Calculated properties

RPBE gives GeInO₇ScSi in P1, No. 1 (remark: doubtful: it includes the strain energy of another functional's geometry) an energy of mixing from ScInGe2O7 and ScInSi2O7 in the C2 structure of 5.766 meV/atom.